Simulation summary

## AlBN2 [Cm, no. 8]
PBE results
theoretical Eg^dir: 3.482 eV

## InScYN3 [Imm2, no. 44], germanium replacing indium (Ge_In), 1 out of 5
LDA results
remark: doubtful
M_tot per cell: 0.407 Bohr magnetons
highest spin moment of any atom: 0.092 Bohr magnetons

## fct PtFe, (101) slab, 4.4-Å-thick slab
PBEsol results
average nearest-neighbor distance: 2.555 Å
height difference between the highest and lowest nuclei in the film: 2.422 Å
min. internuclear distance: 2.555 Å

## rutile GeO2 [P42/mnm], (110) surface, 6.3 Å film
HSE06@PBE results
theoretical Eg: 3.45 eV
expt.: bulk GeO2 (rutile, P42/mnm): band gap 4.68 eV

## 4Hb-TaSe2, neutral tantalum-site vacancy (V_Ta) (site 2 of 2), supercell size: 36 atoms, chemical potential limit: Se-rich
PET-OMat-S (machine-learned potential) results
remark: doubtful: it includes the strain energy of another functional's geometry
formation enthalpy: 1.59 eV

## MoWSeTe2S [P3m1, no. 156]
rev-vdW-DF2 results
enthalpy of formation: -0.43 eV/atom

## NaTl-type LiZn [Fd-3m], (111) surface, 14.0 Å film
r²SCAN results
remark: doubtful: it includes the strain energy of another functional's geometry
E_surf: 0.71 J m-2

## Hf4AlN3 [P63/mmc], Si substituting for Al, 16.7% Si
r²SCAN results
average DOS within approximately ±0.4 eV of the Fermi level: 0.247 states/eV per atom

## Zr3GeO8 [I-42m, no. 121], yttrium replacing zirconium (Y_Zr) (8-fold site), 1 out of 6
r²SCAN results
M_tot per cell: 1 Bohr magnetons
highest spin moment of any atom: 0.105 Bohr magnetons

## AuAg3S2 [R32, no. 155], (0001) slab, 11.0-Å-thick slab
LAK results
conduction band minimum below the vacuum level: 4.86 eV

## L10 CuNi [P4/mmm, no. 123], (110) slab, 5.2-Å-thick slab
PBE results
theoretical Eg: 0.00 eV

## AlGaTi2 [Pmmm, no. 47], (110) slab, 11.6-Å-thick slab
vdW-DF-cx results
E_vac − EF: 4.10 eV